Compound & System & Functional & Ti–F distance (bond broken in the reaction) [Å] & Bond order (Mayer) of the Ti–F bond broken on going from reactants to products & Al–H distance (bond broken in the reaction) [Å] & Bond order (Mayer) of the Al–H bond broken on going from reactants to products & Ti–H separation for the bond created by the reaction [Å] & Mayer bond index of the Ti-H bond that the reaction creates \\
\hline
intermediate in the gas-phase ligand metathesis TiHF3 + AlH3 → TiH2F2 + AlH2F & singlet, with both the old and the new bonds & ωB97X-D3(BJ) & 2.00 & 0.37 & 1.74 & 0.42 & 1.81 & 0.55 \\